{"formula": "Ag2ZnSiSe3S", "sg": "Cm", "xc": "r2SCAN", "largest principal value of the r2SCAN BTE lattice thermal conductivity tensor at 300 K [W m⁻¹ K⁻¹]": 0.80}
{"formula": "zinc-blende ZnSe", "case": "temperature: 300", "experiment": "thermal conductivity = 18 W/(m K) (cubic, single crystal)", "xc": "r2SCAN", "largest principal value of the r2SCAN BTE lattice thermal conductivity tensor at 300 K [W m⁻¹ K⁻¹]": 19.66, "average LTC at 300 K excluding isotope scattering, from r2SCAN Boltzmann transport calculations [W m⁻¹ K⁻¹]": 20.87, "r2SCAN BTE 4ph share of heat-carrying phonon scattering at T = 300 K [%]": 16.3, "phonon mean free path at which the normalized cumulative κL reaches 0.5 (BTE with r2SCAN, T = 300 K) [nm]": 115.7, "a-axis lattice thermal conductivity at 300 K (r2SCAN, phonon BTE) [W m⁻¹ K⁻¹]": 19.66, "phonon thermal conductivity along b at 300 K from r²SCAN Boltzmann transport calculations [W m⁻¹ K⁻¹]": 19.66}
{"formula": "Hf3SnO8", "sg": "P2", "xc": "r2SCAN", "largest principal value of the r2SCAN BTE lattice thermal conductivity tensor at 300 K [W m⁻¹ K⁻¹]": 13.12}
{"formula": "orthorhombic antiperovskite Sr3SiO", "xc": "r2SCAN", "largest principal value of the r2SCAN BTE lattice thermal conductivity tensor at 300 K [W m⁻¹ K⁻¹]": 2.75}
{"formula": "Ag3Ga3SiSe8", "sg": "P-4", "xc": "r2SCAN", "largest principal value of the r2SCAN BTE lattice thermal conductivity tensor at 300 K [W m⁻¹ K⁻¹]": 0.87}
{"formula": "4H-SiC", "sg": "P63mc", "xc": "r2SCAN", "largest principal value of the r2SCAN BTE lattice thermal conductivity tensor at 300 K [W m⁻¹ K⁻¹]": 429.39}
{"formula": "Cu2MgSiS4", "sg": "Pmn2_1", "xc": "r2SCAN", "largest principal value of the r2SCAN BTE lattice thermal conductivity tensor at 300 K [W m⁻¹ K⁻¹]": 5.33}
{"formula": "AgMg2AlS4", "sg": "Pmn2_1", "case": "temperature: 300", "xc": "r²SCAN+rVV10", "largest principal value of the r2SCAN BTE lattice thermal conductivity tensor at 300 K [W m⁻¹ K⁻¹]": 2.83, "average LTC at 300 K excluding isotope scattering, from r2SCAN Boltzmann transport calculations [W m⁻¹ K⁻¹]": 2.78, "r2SCAN BTE 4ph share of heat-carrying phonon scattering at T = 300 K [%]": 19.4, "phonon mean free path at which the normalized cumulative κL reaches 0.5 (BTE with r2SCAN, T = 300 K) [nm]": 79.5, "a-axis lattice thermal conductivity at 300 K (r2SCAN, phonon BTE) [W m⁻¹ K⁻¹]": 2.83, "phonon thermal conductivity along b at 300 K from r²SCAN Boltzmann transport calculations [W m⁻¹ K⁻¹]": 2.63}
{"formula": "Cu2B2Te3Se", "sg": "C2", "xc": "r2SCAN", "largest principal value of the r2SCAN BTE lattice thermal conductivity tensor at 300 K [W m⁻¹ K⁻¹]": 8.91}
{"formula": "AgAlSnSe4", "sg": "I-4", "xc": "r2SCAN", "largest principal value of the r2SCAN BTE lattice thermal conductivity tensor at 300 K [W m⁻¹ K⁻¹]": 2.13}
{"formula": "BeP2", "sg": "I4_1/amd", "case": "temperature: 300", "xc": "r²SCAN+rVV10", "remark": "without scattering by electrons", "largest principal value of the r2SCAN BTE lattice thermal conductivity tensor at 300 K [W m⁻¹ K⁻¹]": 162.86, "average LTC at 300 K excluding isotope scattering, from r2SCAN Boltzmann transport calculations [W m⁻¹ K⁻¹]": 138.89, "a-axis lattice thermal conductivity at 300 K (r2SCAN, phonon BTE) [W m⁻¹ K⁻¹]": 162.86, "phonon thermal conductivity along b at 300 K from r²SCAN Boltzmann transport calculations [W m⁻¹ K⁻¹]": 162.86, "lattice thermal conductivity along [001] at 300 K obtained by solving the BTE with r2SCAN force constants [W m⁻¹ K⁻¹]": 90.95}
{"formula": "BaCuSiTe3", "sg": "Pc", "xc": "r²SCAN+rVV10", "largest principal value of the r2SCAN BTE lattice thermal conductivity tensor at 300 K [W m⁻¹ K⁻¹]": 0.50}
{"formula": "Cu2GaAlTe4", "sg": "I-4", "case": "temperature: 300", "xc": "r²SCAN+rVV10", "largest principal value of the r2SCAN BTE lattice thermal conductivity tensor at 300 K [W m⁻¹ K⁻¹]": 12.35, "average LTC at 300 K excluding isotope scattering, from r2SCAN Boltzmann transport calculations [W m⁻¹ K⁻¹]": 12.51, "r2SCAN BTE 4ph share of heat-carrying phonon scattering at T = 300 K [%]": 16.3, "phonon mean free path at which the normalized cumulative κL reaches 0.5 (BTE with r2SCAN, T = 300 K) [nm]": 287.3, "a-axis lattice thermal conductivity at 300 K (r2SCAN, phonon BTE) [W m⁻¹ K⁻¹]": 12.35, "phonon thermal conductivity along b at 300 K from r²SCAN Boltzmann transport calculations [W m⁻¹ K⁻¹]": 12.35}
{"formula": "Na2Zn3F8", "sg": "C2/m", "xc": "r2SCAN", "largest principal value of the r2SCAN BTE lattice thermal conductivity tensor at 300 K [W m⁻¹ K⁻¹]": 3.08}
{"formula": "scheelite-type LuVO4", "sg": "I41/a", "case": "temperature: 300, grain: 20", "experiment": "LuVO4 (I41/amd): thermal conductivity = 8 W/(m K) (single crystal, along c, undoped, approximate literature average)", "xc": "r2SCAN", "largest principal value of the r2SCAN BTE lattice thermal conductivity tensor at 300 K [W m⁻¹ K⁻¹]": 6.73, "average LTC at 300 K excluding isotope scattering, from r2SCAN Boltzmann transport calculations [W m⁻¹ K⁻¹]": 6.30, "r2SCAN BTE 4ph share of heat-carrying phonon scattering at T = 300 K [%]": 2.8, "phonon mean free path at which the normalized cumulative κL reaches 0.5 (BTE with r2SCAN, T = 300 K) [nm]": 34.3, "a-axis lattice thermal conductivity at 300 K (r2SCAN, phonon BTE) [W m⁻¹ K⁻¹]": 6.73, "phonon thermal conductivity along b at 300 K from r²SCAN Boltzmann transport calculations [W m⁻¹ K⁻¹]": 6.73}
{"formula": "Zn2SiTe4", "sg": "I-42m", "xc": "r²SCAN+rVV10", "largest principal value of the r2SCAN BTE lattice thermal conductivity tensor at 300 K [W m⁻¹ K⁻¹]": 6.83}
{"formula": "Na2SO3", "sg": "P-3", "xc": "r2SCAN", "largest principal value of the r2SCAN BTE lattice thermal conductivity tensor at 300 K [W m⁻¹ K⁻¹]": 1.27}
{"formula": "In3AlP4", "sg": "P-43m", "xc": "r²SCAN+rVV10", "largest principal value of the r2SCAN BTE lattice thermal conductivity tensor at 300 K [W m⁻¹ K⁻¹]": 37.70}
{"formula": "CdGaON", "sg": "Pca2_1", "xc": "r2SCAN", "largest principal value of the r2SCAN BTE lattice thermal conductivity tensor at 300 K [W m⁻¹ K⁻¹]": 16.88}
{"formula": "Mg4TeSe2S", "sg": "P-4m2", "xc": "r²SCAN+rVV10", "largest principal value of the r2SCAN BTE lattice thermal conductivity tensor at 300 K [W m⁻¹ K⁻¹]": 11.39}
{"formula": "MgB4", "sg": "Pnma", "xc": "r2SCAN", "largest principal value of the r2SCAN BTE lattice thermal conductivity tensor at 300 K [W m⁻¹ K⁻¹]": 16.83, "r2SCAN isotope effect P = (κ_pure − κ_nat)/κ_nat on the lattice thermal conductivity at 300 K [%]": 8.6}
{"formula": "Ca3Ge2P4", "sg": "P2_1/c", "xc": "r2SCAN", "largest principal value of the r2SCAN BTE lattice thermal conductivity tensor at 300 K [W m⁻¹ K⁻¹]": 5.54}
{"formula": "NaGaSi2O6 clinopyroxene", "xc": "r2SCAN", "largest principal value of the r2SCAN BTE lattice thermal conductivity tensor at 300 K [W m⁻¹ K⁻¹]": 9.30, "r2SCAN isotope effect P = (κ_pure − κ_nat)/κ_nat on the lattice thermal conductivity at 300 K [%]": 0.32}
{"formula": "Mg2CdZn2Te5", "sg": "I-4m2", "xc": "r²SCAN+rVV10", "largest principal value of the r2SCAN BTE lattice thermal conductivity tensor at 300 K [W m⁻¹ K⁻¹]": 6.46, "relative increase in κph at T = 300 K with all elements monoisotopic (r²SCAN including dispersion forces) [%]": 2.62}
{"formula": "Li2HgSiSe4", "sg": "I-42m", "xc": "r2SCAN", "largest principal value of the r2SCAN BTE lattice thermal conductivity tensor at 300 K [W m⁻¹ K⁻¹]": 2.24}
{"formula": "Na2ZnSiO4", "sg": "Pc", "xc": "r2SCAN", "largest principal value of the r2SCAN BTE lattice thermal conductivity tensor at 300 K [W m⁻¹ K⁻¹]": 6.57}
{"formula": "Al2SbAs", "sg": "I-42d", "xc": "r²SCAN+rVV10", "largest principal value of the r2SCAN BTE lattice thermal conductivity tensor at 300 K [W m⁻¹ K⁻¹]": 42.81}
{"formula": "Ba2HfO4", "sg": "I4/mmm", "xc": "r2SCAN", "largest principal value of the r2SCAN BTE lattice thermal conductivity tensor at 300 K [W m⁻¹ K⁻¹]": 5.12}
{"formula": "Mg2HgZn2Se5", "sg": "I-4m2", "xc": "r2SCAN", "largest principal value of the r2SCAN BTE lattice thermal conductivity tensor at 300 K [W m⁻¹ K⁻¹]": 2.91}
{"formula": "Cs3GeTe3", "sg": "C2/c", "xc": "r2SCAN", "largest principal value of the r2SCAN BTE lattice thermal conductivity tensor at 300 K [W m⁻¹ K⁻¹]": 0.30}
{"formula": "KSnAs", "sg": "P6_3mc", "xc": "r²SCAN+rVV10", "largest principal value of the r2SCAN BTE lattice thermal conductivity tensor at 300 K [W m⁻¹ K⁻¹]": 4.06}
{"formula": "CuCdAlTe3", "sg": "C222_1", "case": "temperature: 300", "xc": "r2SCAN", "largest principal value of the r2SCAN BTE lattice thermal conductivity tensor at 300 K [W m⁻¹ K⁻¹]": 4.90, "average LTC at 300 K excluding isotope scattering, from r2SCAN Boltzmann transport calculations [W m⁻¹ K⁻¹]": 4.37, "r2SCAN BTE 4ph share of heat-carrying phonon scattering at T = 300 K [%]": 15.9, "phonon mean free path at which the normalized cumulative κL reaches 0.5 (BTE with r2SCAN, T = 300 K) [nm]": 125.2, "a-axis lattice thermal conductivity at 300 K (r2SCAN, phonon BTE) [W m⁻¹ K⁻¹]": 3.43, "phonon thermal conductivity along b at 300 K from r²SCAN Boltzmann transport calculations [W m⁻¹ K⁻¹]": 4.62}